At the GGA-PBEsol level, the Σ49 (853)[-111] symmetric tilt grain boundary in fcc Rh (remark: not checked against measurements) shows an interfacial work of separation of 4.22 J/m².

According to LDA, sphalerite-type Al0.75Sc0.25N with Zr occupying 12.5% of the cation sublattice and compensating vacancies occupying 4.17% of it (fully relaxed Al28Sc12Zr6N48 supercell, one special quasi-random structure) (remark: not checked against measurements) has an a lattice parameter of 4.548 angstrom.

According to harmonic transition-state theory on rev-vdW-DF2, MoOCl4* → MoCl4* + O* on the Si-terminated Mo5Si3(110) surface (remark: this method missed its lab check on barriers; it probably has a faster way to split; further bonds break past the saddle) has a base-10 logarithm of the forward reaction rate constant in s⁻¹ at 200 °C of 9.7, a base-10 logarithm of the forward reaction rate constant in s⁻¹ at 300 °C of 10.2, a base-10 logarithm of the forward reaction rate constant in s⁻¹ at 400 °C of 10.6 and a log10 of the reaction probability per gas-surface collision at 300 °C of 0.0.

At the transition-state theory on ωB97M-V//r²SCAN+rVV10 level, the reaction [C4H10O3P]* + Mo(cht)(CO)3 → [C4H10O3P]Mo(cht)(CO)2* + CO (Mo(cht)(CO)3 = tricarbonyl(cycloheptatriene)molybdenum) at a full inhibitor layer of butylphosphonic acid (bound by BuPO3H2 + OH* → PC4H10O3* + H2O; 5.4 per nm²), less one molecule per cell, on amorphous Al2O3 with 7.2×10¹⁴ OH/cm² (lateral cell area 1.11 nm², under 10 Pa of gas) (remark: not checked against measurements; an unconfirmed saddle; one patch of a glass that a learned potential made; the reference layer relaxed to a lower form; the separated products may be too high; the slab has a lower form; with estimated vibrations) shows a log10 of the net rate per site in s⁻¹ at 150 °C, ignoring competing reactions of -17.2, a log10 of the net rate per site in s⁻¹ at 250 °C, ignoring competing reactions of -14.3 and a log10 of the net rate per site in s⁻¹ at 350 °C, ignoring competing reactions of -12.4.

According to HSE06 (relaxed in HSE06), one H substituting for O in amorphous In-Ga-Zn oxide (In:Ga:Zn = 5:1:3) (site mean) (remark: a learned potential made the glass; not checked against measurements) has a reaction energy per H for filling the vacancy from H2 gas (negative = favorable), charge state 0 when empty and +1 when filled, Fermi level at the CBM of -0.54 eV and a reaction energy per H for filling the vacancy from H2 gas (negative = favorable), charge state +2 when empty and +1 when filled, Fermi level at the CBM of -0.16 eV.

At the r²SCAN+rVV10//rev-vdW-DF2 level, the reaction Ru(Cp)* → Ru* + (Cp)* on Ru(10-11) (remark: this method puts whole depositions too far uphill) shows a reaction energy at infinite separation of the adsorbed species of -0.23 eV.

At the r²SCAN+rVV10 level, the reaction NH2(surface) + 1/2 Br2(g) → Br(surface) + 1/2 N2(g) + H2(g) on (0001) surface of β-Si3N4 bearing 6.0 NH2 and 6.0 NH per nm², after 6.0 NH2 per nm² were replaced by Br (1.50 nm² surface cell) (remark: not checked against measurements) shows a coverage-averaged reaction energy, 0 → this coverage of 0.18 eV.

According to HSE06 on r²SCAN geometries, an O atom (neighbours Ga at 1.82 Å (which has 4 O), Ga at 1.87 Å (3 O), In at 2.24 Å (6 O); 3.09 Å from the defect) at an O vacancy (charge +1; the missing O was bonded to 2 Ga and 1 Zn; nearest metals Zn at 1.8 Å, Ga at 1.8 Å, Ga at 2.8 Å, Ga at 3.7 Å and In at 3.9 Å) in InGaZnO4 in a low-density amorphous state at 5.24 g/cm³ (remark: not checked against measurements; a learned potential made the glass; this form is never the stable one in HSE06) has a ¹⁷O Fermi contact term of -48.5 MHz, a smallest-magnitude principal component of the oxygen-17 hyperfine interaction of -36.9 MHz, a ¹⁷O hyperfine tensor eigenvalue of second-largest magnitude of -37.7 MHz and a largest-magnitude principal component of the oxygen-17 hyperfine interaction of -71.0 MHz.

At the HSE level, an Al atom (bonded to 3 N at 1.92 to 1.93 Å; 0.0 Å from the defect's centre; 0.7 Å into the Al0.25Ga0.75N from the interface at the metal face (0001) of Al0.25Ga0.75N) at an Al dangling bond (backed by three N) (charge 0; spin moment 1 μB; 0.7 Å into the Al0.25Ga0.75N from the interface at the metal face (0001) of Al0.25Ga0.75N) in a stack of Si3N4 on the polar faces of Al0.25Ga0.75N (remark: one small model of the interface) shows a net charge on Al from ground-state IAO population analysis of 0.74 e.

At the ωB97M-V//ωB97X-D3(BJ) level, gaseous PbF (name: lead monofluoride) shows a Pb 6p contribution to the orbital occupied by the extra electron at the optimized anion geometry of 95 % and a root-mean-square orbital radius r_rms of the excess electron (relaxed anion) of 2.2 angstrom.

According to ωB97M-V/SMD//B3LYP-D4 with no outer waters, the aqueous equilibrium [Cu(H2O)6]²⁺ + C2H4NO2⁻ ⇌ [Cu(C2H4NO2)(H2O)4]⁺ + 2 H2O (ligand, in any protonation state: glycinate) (remark: this method missed its lab check; the method's mean absolute error on like measurements is 8.1 log units) has a decadic logarithm of the complexation constant at 25 °C of 18.2 and a standard Gibbs free energy change for the reaction at 25 °C of -103.9 kJ mol⁻¹.

At the scalar-relativistic LDA level, a two-atom system of uncharged Al and I in free space (collision: head-on, energy: CM frame, electronic state: lowest found) (remark: not checked against measurements) shows a r_min at 1 eV of 1.828 angstrom, a r_min at 3 eV of 1.756 angstrom, a r_min at 10 eV of 1.596 angstrom, a r_min at 30 eV of 1.360 angstrom, a r_min at 100 eV of 1.044 angstrom and a r_min at 300 eV of 0.792 angstrom.

According to rev-vdW-DF2//r²SCAN+rVV10, H2S adsorbed on Ge(111), with one H on each top Ge atom (coverage 0.80 per nm², intact) (remark: not checked against measurements) has a binding energy to the surface (negative if bound) of -0.12 eV.

According to PBE0-D3(BJ)//ωB97X-D3(BJ), dissociative ionization of gaseous NiCl2(NH3) to NiCl2⁺ + NH3 + 2e⁻ by electron impact (remark: not checked against measurements; a ground state's spin is unsure) has a 0 K thermochemical threshold energy of 12.46 eV.

At the ωB97M-V/SMD//B3LYP-D4 level, Ge–Si bond cleavage in Ge(OH)3-SiH3 (a cluster model of SiGe) by HF2⁻ in aqueous solution (3 additional explicit H₂O, etchant at 1 mol L⁻¹, associative reaction path) (remark: this method missed its lab check; ωB97M-V's barriers for Ge and SiGe are far above those from measured etch rates) shows an activation free energy at 25 °C (largest rise from the reactants or any earlier minimum) of 161.7 kJ mol⁻¹, a log10 k (Eyring, per bond, k in s⁻¹, 25 °C, 1 M etchant) of -15.5 and a log_10 of the second-order transition-state theory rate constant per bond in M⁻¹ s⁻¹ (25 °C, dilute limit) of -15.5.

At the r²SCAN+rVV10 level, tetragonal (P4mm) KNbO3(001) sandwiched between short-circuited Pd(001) electrodes (17 cation planes thick, ending in NbO2, fcc Pd strained to fit the film, abrupt single-domain model) (remark: not checked against measurements) shows a lower principal epitaxial strain of the electrode on the film (tensile positive) of 1.8 % and an algebraically larger principal strain of the electrode made commensurate with the film (compression negative) of 1.8 %.

According to PBE0-D3(BJ), the gas-phase reaction Cu(OtBu) → Cu(OH) + Me2C=CH2 (remark: not checked against measurements) has a Δ‡H at 298 K (one step) of 210.6 kJ mol⁻¹ and an entropy of activation at 298 K and 1 bar (one step) of 2 J/(mol K).

At the RPBE//r²SCAN+rVV10 level, the reaction H2(g) + Cl* → H* + HCl(g) (exchange with a surface group; the two bonds swap partners) at a surface Si atom on Cl-passivated Si0.75Ge0.25(001)-(2×1) strained to the Si lattice constant (−1.0%) (2.36 nm² surface cell) (remark: not checked against measurements; one random arrangement of the alloy) shows a reactant adsorption energy (negative if bound) of 0.01 eV, an energy change on going from the separated reactants to the separated products of 0.49 eV, an energy of the adsorbed products relative to the separated reactants, before desorption of 0.51 eV and an energy required to desorb the gaseous product of -0.02 eV.

According to LC-ωPBE-D3(BJ)/SMD//B3LYP-D4 with no outer waters, the reaction [ZnF(H2O)5]⁺ (octahedral, singlet) → [ZnF(H2O)4]⁺ (trigonal bipyramidal, singlet) in water (reaction balanced with liquid water) (remark: not checked against measurements) has a standard Gibbs free energy change at 25 °C of -1.5 kJ mol⁻¹.

According to r²SCAN+rVV10//rev-vdW-DF2, the reaction CH3CH* → CH3* + CH* on Mo(110) (remark: the same calculation in rev-vdW-DF2 missed its lab check) has a forward barrier Ea,fwd, referenced to the adsorbed reactant of 1.01 eV.

At the r²SCAN level, an O vacancy holding two H (charge +2) in amorphous In-Ga-Zn-O (In:Ga:Zn = 1:1:4) (remark: not checked against measurements; a learned potential made the glass; without the cell's charged background, about 0.2 eV higher per unit of positive charge; with the core hole its sign may differ) shows a ΔBE(O 1s) (initial state, with defect minus without for the same atoms, mean over non-OH O at r ≤ 4 Å from the defect, 4-site average) of 0.14 eV, an initial-state ΔEB(O 1s) (mean for non-hydroxyl O within 4 Å of the defect, referenced to the same atoms in the defect-free cell, lowest of 4 sites) of 0.05 eV and an initial-state O 1s ⟨EB(with defect) − EB(without defect)⟩ over the same non-OH O atoms within 4 Å of the defect (maximum of 4 sites) of 0.17 eV.

At the ωB97M-V//PBE0-D3(BJ) level, the gas-phase reaction Se(tBu)2 → Se(tBu) + tBu shows a BDE at 298 K of 230.1 kJ mol⁻¹, a Gibbs free energy change of the reaction at 298 K and 1 bar of 169 kJ mol⁻¹, a Gibbs free energy change of the reaction at 500 K and 1 bar of 127 kJ mol⁻¹ and a Gibbs free energy change of the reaction at 700 K and 1 bar of 86 kJ mol⁻¹.

According to transition-state theory on optB88-vdW//r²SCAN+rVV10, tricarbonyl(cycloheptatriene)molybdenum adsorbed on a full inhibitor layer of acetic acid (bound by AcOH → C2H3O2* + ½ H2; 7.4 per nm²), less one molecule per cell, on clean W(110) surface (lateral cell area 1.48 nm², under 10 Pa of gas) (remark: not checked against measurements; with estimated vibrations) has a common logarithm of the fraction of sites occupied by the intact molecule at equilibrium at 250 °C, disregarding reactions of -8.6.

At the r²SCAN+rVV10 level, the reaction H* + H* → H2(g) (recombinative desorption) at two top atoms that surface each other across a trough (Ge-H and Sn-H) on Ge(110) surface with H termination (1.36 nm² surface cell) shows a zero-point energy correction to the activation energy of -0.06 eV and a zero-point correction to ΔE_rxn, to the separated products of -0.12 eV.